orthorhombic Ti3RuPt2Fe3Al3 (space group Imm2, no. 44) was studied in PET-OMat-S (machine-learned potential), where its isotropic shear modulus μ (Hill approximation) equals 95.44 GPa, its Hill Young's modulus E_H equals 245.9 GPa, its highest Gamma-point phonon wavenumber of the calculated cell equals 364.6 cm⁻¹, its E_mix (ref. TiRuFeAl and TiPtFeAl, both F-43m) equals -59.40 meV per atom, its Voigt-Reuss-Hill Poisson ratio ν_VRH equals 0.288 and its longitudinal wave velocity of the polycrystalline aggregate equals 5.959 km s⁻¹.

Within MS2, hexagonal Ti2Sn (space group P63/mmc, no. 194) is found to have an electronic density of states near the Fermi level (within about 0.2 eV) of 0.520 states/eV per atom.

tetragonal AuGaSe2 (space group P42/m, no. 84) ((110)-plane biaxial strain: +2%) was studied in DFT (LDA), where its E_strain equals 2.759 meV per atom and its mean in-plane stress σ_∥ (positive = tensile) equals 0.869 GPa.

orthorhombic SiSn (space group Pmna, no. 53) was studied in HISS, where its electronic density of states near the Fermi level (within about 0.2 eV) equals 0.045 states/eV per atom.

tetragonal Pt4Zn3Al (space group I4/mmm, no. 139) was studied in DFT-r2SCAN, where its electronic density of states near the Fermi level (within about 0.2 eV) equals 0.202 states/eV per atom.

Within DFT-PBEsol, Y2Rh2PbSi (space group Imma) is found to have an incompressibility of 93 GPa.

As measured, BeSO4 (I-4) has a = 4.493, c = 6.894 Å (tetragonal) and a density of 2.443 g/cm³ (tetragonal). Within DFT-PBEsol, tetragonal beryllium sulfate (BeSO4) (space group I-4, no. 82) is found to have a unit-cell edge length a of 4.529 Å, a c-axis lattice parameter of 6.931 Å, a density of 2.454 g/cm^3 and an average nearest-neighbor distance ⟨d_NN⟩ of 1.505 Å.

Within DFT-r2SCAN, monoclinic AgSe (space group C2/m, no. 12) is found to have an electronic density of states near the Fermi level (within about 0.4 eV) of 0.368 states/eV per atom.

tetragonal Sr4Cu2N (space group I4/mmm, no. 139) was studied in optB88-vdW (remark: doubtful: it includes the strain energy of another functional's geometry), where its enthalpy of formation equals -0.31 eV per atom.

trigonal Ba2SrAs2 (space group P-3m1, no. 164) was studied in DFT (LDA), where its incompressibility equals 37 GPa.

Within DFT-PBEsol, LaCoAl4Ge2 (space group R-3m) is found to have an enthalpy of formation of -0.46 eV per atom.

triclinic SrLaZnNbO6 (space group P1, no. 1) was studied in SevenNet-0 (machine-learned potential), where its incompressibility equals 130 GPa.